Calculated properties

Crystal, System, Theory, Remark, Result
wurtzite Al₀.₇₅Sc₀.₂₅N:Be (6.25% of cation sites) with compensating N vacancies (2.08% of N sites), "σ = 0, single SQS configuration, Al₃₃Sc₁₂Be₃N₄₇", r²SCAN+rVV10, -, "(Z*11 + Z*22)/2 of Al, mean, with axis 3 along c 2.57 e; mean BEC of Al along c 2.72 e; (Z*11 + Z*22)/2 of Sc, mean, with axis 3 along c 2.98 e; mean BEC of Sc along c 3.19 e; (Z*11 + Z*22)/2 of Be, mean, with axis 3 along c 1.87 e; mean BEC of Be along c 1.67 e"
tetragonal (P42/nmc) HfO2 with Al on 6.25% of the cation sites and P on 6.25% of the cation sites, "stress-free, one quasi-random Hf28Al2P2O64 cell", r²SCAN+rVV10, "the tetragonal cell is distorted, and is tetragonal only on average", mean Born dynamical charge of Al 3.19 e; mean Born dynamical charge of Hf 5.18 e; mean Born dynamical charge of P 4.10 e; mean Born dynamical charge of O -2.49 e
"magnesium- and hafnium-codoped wurtzite AlN, with 8.33% and 8.33% of cation sites occupied, respectively", "(0001) film, -2% biaxial strain, one Al₄₀Mg₄Hf₄N₄₈ SQS", r²SCAN+rVV10, -, "(Z*11 + Z*22)/2 of Al, mean, with axis 3 along c 2.55 e; mean BEC of Al along c 2.70 e; (Z*11 + Z*22)/2 of Mg, mean, with axis 3 along c 1.83 e; mean BEC of Mg along c 2.03 e; (Z*11 + Z*22)/2 of Hf, mean, with axis 3 along c 3.55 e; mean BEC of Hf along c 3.92 e"
P21/c monoclinic phase of HfO₂ with Al dopants at 6.25% of cation sites and charge-neutralizing O vacancies at 1.56% of sites, "εxx = εyy = 0% referred to the polar phase's (111) plane, this phase's own lowest-energy orientation, one SQS realization, Hf₃₀Al₂O₆₃", r²SCAN+rVV10, the monoclinic phase is strongly distorted, mean Born dynamical charge of Al 3.29 e; mean Born dynamical charge of Hf 5.15 e; mean Born dynamical charge of O -2.56 e
Gd-doped wurtzite AlN with Gd on 33.3% of cation sites, "(0001) film, +2% biaxial strain, one Al₃₂Gd₁₆N₄₈ SQS", r²SCAN+rVV10, -, "(Z*11 + Z*22)/2 of Al, mean, with axis 3 along c 2.65 e; mean BEC of Al along c 2.75 e; (Z*11 + Z*22)/2 of Gd, mean, with axis 3 along c 3.18 e; mean BEC of Gd along c 3.44 e; (Z*11 + Z*22)/2 of N, mean, with axis 3 along c -2.83 e; mean BEC of N along c -2.98 e"
tetragonal (P42/nmc) Hf0.5Zr0.5O2 with Al on 6.25% of the cation sites and compensating vacancies on 1.56% of the O sites, "clamped to the polar phase's (111) plane at +2% biaxial strain, in its own lowest orientation, one quasi-random Hf15Zr15Al2O63 cell", r²SCAN+rVV10, "the tetragonal cell is distorted, and is tetragonal only on average", mean Born dynamical charge of Al 3.19 e; mean Born dynamical charge of Hf 5.16 e; mean Born dynamical charge of Zr 5.32 e; mean Born dynamical charge of O -2.60 e
polar orthorhombic (Pca21) ZrO2 with Al on 18.8% of the cation sites and compensating vacancies on 4.69% of the O sites, "stress-free, one quasi-random Zr26Al6O61 cell", r²SCAN+rVV10, the polar phase is strongly distorted, mean Born dynamical charge of Al 3.28 e; mean Born dynamical charge of Zr 5.22 e; mean Born dynamical charge of O -2.55 e
"Hf₀.₅Zr₀.₅O₂ in the polar orthorhombic Pca2_1 structure with Al replacing 6.25% and Si replacing 3.12% of the cations, charge-balanced by vacancies on 1.56% of the O sites", "σ = 0, single SQS configuration, Zr₁₅Hf₁₄Al₂SiO₆₃", r²SCAN+rVV10, the polar phase is strongly distorted, mean Born dynamical charge of Al 3.33 e; mean Born dynamical charge of Hf 5.18 e; mean Born dynamical charge of Zr 5.28 e; mean Born dynamical charge of Si 4.41 e; mean Born dynamical charge of O -2.58 e